First-principles data

MnFe6Co in P4/mmm, P4/mmm ordering, 100% unlike pairs
functional: DFT (PBEsol)
remark: doubtful: it includes the strain energy of another functional's geometry
relative energy taking the P4/mmm atomic ordering with 0% unlike-species pairs as zero: 6.445 meV atom⁻¹